Within r2SCAN+rVV10, the LaH2(110)/ZrRh3(110) interface is found to have an ideal work of separation of 3.63 J/m2, a shortest distance across the interface of 1.71 angstrom and a contact potential difference Φ(LaH2) − Φ(ZrRh3) of -2.79 eV. Within r2SCAN+rVV10, the CsBr(110)/InAs(110) interface is found to have an ideal work of separation of 0.323 J/m2, a shortest distance across the interface of 3.33 angstrom and an interfacial dipole shift of -1.68 eV. Within r2SCAN+rVV10, Sb(0001) on a CeO2(111) substrate (remark: this method failed a lab check: a work of adhesion's change between two substrates) is found to have an ideal work of separation of 0.330 J/m2, a work of adhesion Wad (at most 2γ_metal) of 0.332 J/m2 and a contact angle θ of 83.9 degrees. the SmSI(0001)/rhombohedral Al2O3(0001) interface was studied in r2SCAN+rVV10, where its ideal work of separation equals 0.353 J/m2, its shortest distance across the interface equals 2.99 angstrom and its interfacial dipole shift equals -1.27 eV.